{"compound": "Fe69P24B7 glass", "method": "r2SCAN", "remark": "a learned potential made the glass", "density ρ [g/cm^3]": 6.84}
{"compound": "amorphous Si16Sb12Te49S23", "method": "r²SCAN+rVV10", "remark": "a learned potential made the glass", "density ρ [g/cm^3]": 4.390, "tensile modulus [GPa]": 15.811, "average number of nearest neighbors per atom": 2.500, "avg. bond length [Å]": 2.537, "formation energy E_f [eV per atom]": -0.173}
{"compound": "amorphous In11Ag7Se52Te30", "method": "r²SCAN+rVV10", "remark": "a learned potential made the glass", "density ρ [g/cm^3]": 5.54}
{"compound": "amorphous Sb49Te51", "method": "r²SCAN+rVV10", "remark": "a learned potential made the glass", "density ρ [g/cm^3]": 5.917, "tensile modulus [GPa]": 22.566, "average number of nearest neighbors per atom": 2.687, "avg. bond length [Å]": 2.903, "formation energy E_f [eV per atom]": 0.022}
{"compound": "amorphous 54.5PbO-16.4Nb2O5-24.2HfO2-4.8Bi2O3 (mol%)", "method": "r²SCAN+rVV10", "remark": "a learned potential made the glass", "density ρ [g/cm^3]": 7.69}
{"compound": "amorphous Ga66Sn19Si15 oxide", "method": "r²SCAN+rVV10", "remark": "a learned potential made the glass", "density ρ [g/cm^3]": 5.096, "tensile modulus [GPa]": 119.300, "average coordination number of the cations": 4.774, "avg. bond length [Å]": 1.902, "formation energy E_f [eV per atom]": -2.089}
{"compound": "amorphous Si53Al47 oxynitride with 50% N", "method": "r²SCAN+rVV10", "remark": "a learned potential made the glass", "density ρ [g/cm^3]": 2.97}
{"compound": "amorphous Al0.55Si0.45O1.089N0.424", "method": "a learned potential", "density ρ [g/cm^3]": 2.789, "atomic number density ρ0 [atoms/nm³]": 83.008, "average coordination number of the cations": 4.161}
{"compound": "amorphous Si0.91Zr0.09O1.021N0.653", "method": "r²SCAN+rVV10", "remark": "a learned potential made the glass", "density ρ [g/cm^3]": 2.86}
{"compound": "Mo63Si37 glass", "method": "r2SCAN", "remark": "a learned potential made the glass", "density ρ [g/cm^3]": 7.986, "average number of nearest neighbors per atom": 12.3, "avg. bond length [Å]": 2.778, "formation energy E_f [eV per atom]": -0.110}
{"compound": "amorphous Ge48As20Se32", "method": "r²SCAN+rVV10", "remark": "a learned potential made the glass", "density ρ [g/cm^3]": 4.902, "tensile modulus [GPa]": 37.600, "average number of nearest neighbors per atom": 3.187, "avg. bond length [Å]": 2.469, "formation energy E_f [eV per atom]": -0.022}
{"compound": "amorphous 57.1TiO2-14.9Ta2O5-23.8GeO2-4.2Nb2O5 (mol%)", "method": "r²SCAN+rVV10", "remark": "a learned potential made the glass", "density ρ [g/cm^3]": 5.10}